Computed values

## Ba₂PdO₃ (No. 71), (100) surface plane, 5.8 Å slab
PET-MAD-S 1.6 (machine-learned potential) results
surface energy: 1.4 J/m²

## tetrataenite (NiFe), (110) surface plane, 14.0 Å slab
PBEsol results
surface energy: 2.8 J/m²

## WMo₂Si₆ (No. 71), (001) surface plane, 14.4 Å slab
PBEsol results
surface energy: 2.9 J/m²

## CaNi2Ge2 (I4/mmm), (100) surface, 4.0 Å film
PET-OMat-S (machine-learned potential) results
surface energy: 1.0 J/m²